Calculated properties

## *CH$_{3}$ + *O → *CH$_{2}$ + *OH on Ru(10-15)
rev-vdW-DF2 results
breaking C-H bond distance at the TS: 1.38 Å
H-O separation at the saddle point for the nascent bond: 1.27 Å
imaginary frequency of the transition state (magnitude, rigid slab): 1461 cm⁻¹
q$_{Bader}$(ads) at the TS: -1.04 e
ZPE correction to the forward barrier: -0.16 eV